Relaxed structures from a DFT study of the aqueous cleavage of the Si-H bond of SiH(SiH3)2-H (a cluster model of silicon) by HF; 6 further explicit waters

They can include metastable forms and fragments. Learned potentials proposed many of the starting structures.

The reactants' complex (1 F, 21 H, 6 O and 3 Si atoms, singlet), relaxed in B3LYP-D4 in a continuum of water:
31
pbc="F F F"
Si -2.788 2.422 -0.792
Si -1.52 1.58 0.997
Si -2.529 -0.362 1.847
H -0.134 1.296 0.545
F 3.075 1.003 1.084
O 0.864 1.135 -2.396
O 1.498 -0.694 2.457
O 3.078 0.272 -1.162
O 0.421 -2.143 0.446
O 2.704 -2.382 -1.049
O -0.715 -0.985 -1.77
H -2.956 1.376 -1.835
H -2.133 3.604 -1.413
H -4.136 2.828 -0.314
H -1.451 2.605 2.076
H -2.762 -1.349 0.761
H -1.697 -0.998 2.902
H -3.846 -0.008 2.442
H -0.388 -1.38 -0.926
H 0.214 0.424 -2.155
H 0.539 1.939 -1.964
H 2.059 -0.022 2.006
H 0.872 -0.186 2.995
H 2.267 0.628 -1.628
H 2.97 -0.721 -1.163
H -0.013 -2.922 0.826
H 3.071 0.671 0.047
H 1.86 -2.414 -0.534
H 2.492 -2.769 -1.912
H 0.747 -1.608 1.218
H -1.663 -0.84 -1.637

The products' complex (1 F, 21 H, 6 O and 3 Si atoms, singlet), relaxed in B3LYP-D4 in a continuum of water:
31
pbc="F F F"
Si 0.918 -1.171 -2.663
Si 1.126 1.118 -2.188
Si -0.861 2.276 -1.719
H -1.204 0.639 -4.793
F 1.655 1.786 -3.632
O -0.096 1.8 2.231
O 2.357 -1.279 1.274
O 0.851 -2.077 3.414
O 0.438 0.191 0.063
O -1.34 -0.428 3.172
O -1.785 -1.323 0.599
H -0.464 -1.638 -2.382
H 1.215 -1.453 -4.095
H 1.858 -1.972 -1.835
H 2.256 1.454 -1.291
H -1.256 3.146 -2.861
H -1.971 1.322 -1.463
H -0.705 3.141 -0.519
H 0.055 -1.492 3.413
H 0.131 1.321 1.395
H -0.654 2.541 1.95
H -2.594 -0.951 0.215
H 2.565 -2.067 0.75
H 1.858 -1.614 2.062
H 1.286 -1.911 4.264
H 1.168 -0.351 0.465
H -1.684 0.239 -4.358
H -0.372 -0.37 0.153
H -0.975 0.466 2.945
H -1.977 -0.292 3.889
H -1.798 -1.048 1.545

An intermediate (1 F, 21 H, 6 O and 3 Si atoms, singlet), relaxed in B3LYP-D4 in a continuum of water:
31
pbc="F F F"
Si 0.763 2.683 -2.622
Si -0.043 0.884 -1.357
Si -2.157 0.015 -1.879
H -0.768 1.95 -0.418
F 0.83 -0.389 -2.447
O 2.532 -1.103 1.77
O 0.633 -2.811 -1.484
O 1.415 0.874 3.222
O -1.04 1.258 2.037
O -1.563 -1.421 1.897
O 0.569 -2.582 1.065
H 1.65 3.55 -1.79
H 1.532 2.345 -3.855
H -0.38 3.543 -3.046
H 0.752 0.345 -0.22
H -2.193 -1.094 -2.875
H -2.849 -0.491 -0.657
H -3.019 1.109 -2.417
H 1.913 1.706 3.211
H 2.156 -0.337 2.286
H 2.934 -0.705 0.982
H 0.563 -2.663 0.038
H -0.18 -3.2 -1.842
H 0.704 -1.909 -1.9
H 0.541 1.091 2.816
H -1.423 -0.441 1.953
H -0.955 1.589 1.108
H -1.701 1.83 2.458
H -2.29 -1.535 1.265
H -0.293 -2.109 1.367
H 1.365 -1.982 1.334
